formula  case  theory  remark  energy relative to its polar form at -2 V/nm [meV per 10-atom cell]  energy relative to its polar form at -1 V/nm [meV per 10-atom cell]  energy relative to its polar form at -0.4 V/nm [meV per 10-atom cell]  energy relative to its polar form at 0 V/nm [meV per 10-atom cell]  energy relative to its polar form at 0.4 V/nm [meV per 10-atom cell]  energy relative to its polar form at 1 V/nm [meV per 10-atom cell]
CuInP2S6-type monolayer of CuGaP2S6 at the transition state of uniform polarization reversal  dipole pointing up, out-of-plane field D/ε0, positive pointing up, clamped ions  DFT (LDA)  not checked against measurements  151.42  158.39  162.65  165.51  168.40  172.77